First-principles data

crystal; space group; case; method; result
Be2Sn3Se3S3Cl4; P2/m; (10-3) surface; DFT (r2SCAN); γ_surf 0.11 J/m²
AlW2O6; P42/mnm; -; DFT (r2SCAN); K0 286 GPa